Calculated properties

1. the reaction MoO(N(CH3)2)* → Mo(N(CH3)2)* + O* on Mo(321): rev-vdW-DF2 (remark: this method missed its lab check) E_TS − E_IS, with the adsorbed reactant as initial state 0.61 eV
2. CH₃C(CH)CH* → CH₃CCH* + CH* on W(110): r2SCAN+rVV10//rev-vdW-DF2 (remark: the same calculation in rev-vdW-DF2 missed its lab check) E_TS − E_IS, with the adsorbed reactant as initial state 0.08 eV
3. reaction CNH2* → CNH* + H* on Si-terminated ZrSi2(021) (axes c < a < b): optB88-vdW//rev-vdW-DF2 (remark: the same calculation in rev-vdW-DF2 missed its lab check) E_TS − E_IS, with the adsorbed reactant as initial state 0.83 eV
4. CH₃C(O)₂CHC(CH₃)O(ad) → acac(ad) + O(ad) on ruthenium (10-11), acac: acetylacetonate: rev-vdW-DF2 (remark: this method missed its lab check) E_TS − E_IS, with the adsorbed reactant as initial state 0.28 eV
5. the reaction CF3C(O)O* → CF3CO* + O* on Rh(211): r2SCAN+rVV10//rev-vdW-DF2 (remark: the same calculation in rev-vdW-DF2 missed its lab check; the slab's lower magnetic state isn't used) E_TS − E_IS, with the adsorbed reactant as initial state 1.16 eV
6. splitting of adsorbed H₂ into 2 adsorbed hydrogen atoms on the iridium (111) surface carrying 7.8 CH species per square nanometer, cell cross-section 1.03 nm^2: optB88-vdW//rev-vdW-DF2 (remark: the same calculation in rev-vdW-DF2 missed its lab check on clean surfaces' barriers; a stray imaginary mode, so a lower structure may lie near; the saddle is mainly another motion than the bond's breaking) E_TS − E_IS, with the adsorbed reactant as initial state 0.36 eV, E_a of the reverse step, with the products adsorbed apart as the reference 0.81 eV, E_a,app (from the gas-phase reactant) 0.19 eV
7. the reaction CHCHCHCHCH* → CHCHCH* + C2H2* on Si-terminated CoSi2(111): optB88-vdW//rev-vdW-DF2 (remark: the same calculation in rev-vdW-DF2 missed its lab check) E_TS − E_IS, with the adsorbed reactant as initial state 0.94 eV
8. reaction Al(CH3CH(CH2)CH3)(EtCp)* → Al(EtCp)* + CH3CH(CH2)CH3* on Al/Co-terminated CoAl(110): r2SCAN+rVV10//rev-vdW-DF2 (remark: the same calculation in rev-vdW-DF2 missed its lab check; the program warned about an electronic state; the slab's lower magnetic state isn't used) E_TS − E_IS, with the adsorbed reactant as initial state 0.89 eV
9. CH₂NC_ad → CHNC_ad + H_ad on IrSi (011) (Si-terminated, axes b < a < c): rev-vdW-DF2 (remark: this method missed its lab check) E_TS − E_IS, with the adsorbed reactant as initial state 1.02 eV
10. surface reaction SiH₃OC(CH₃)(CHC(CH₃)(O))(ads) → SiH₂OC(CH₃)(CHC(CH₃)(O))(ads) + H(ads) on MnP-type RhSi(011) with Si termination (lattice parameters b < a < c): rev-vdW-DF2 (remark: this method missed its lab check; a lower, chelated state may have been missed; the saddle is mainly another motion than the bond's breaking) E_TS − E_IS, with the adsorbed reactant as initial state 0.05 eV
11. P(CH₃)₃* → P(CH₃)₂* + CH₃* on Cu(111): optB88-vdW//rev-vdW-DF2 (remark: the same calculation in rev-vdW-DF2 missed its lab check) E_TS − E_IS, with the adsorbed reactant as initial state 1.71 eV, E_a,app (from the gas-phase reactant) 0.20 eV
12. fluorine transfer from adsorbed SiF₃I to the Si-terminated (10-11) surface of hexagonal MoSi₂ to form adsorbed SiF₂I: r2SCAN+rVV10//rev-vdW-DF2 (remark: the same calculation in rev-vdW-DF2 missed its lab check; a lower path, on which other bonds change too, may exist; further bonds break past the saddle) E_TS − E_IS, with the adsorbed reactant as initial state 1.14 eV, E_a,app (from the gas-phase reactant) 0.76 eV